According to r2SCAN+U, triclinic Bi3V16O32 [P1] has a ρ_calc of 5.57 g/cm3 and a formation energy with respect to competing phases of 13 meV per atom.